Simulation summary

compound  space group  system  functional  remark  shortest In-N bond (at the N core) [Å]  longest In-N bond (at the N core) [Å]  N-N bond length (at the N core) [Å]
indium nitride (InN)  P63mc  Frank-Shockley partial with b = 1/6⟨20-23⟩, b = 1/6⟨2-203⟩, ξ = ⟨11-20⟩, SF plane (0001), best core geometry from the search, dipole configuration under periodic boundary conditions, core spacing 15 Å  DFT-r2SCAN  not checked against measurements; the cell has little or no gap, so it may not be converged  2.09  2.26  1.52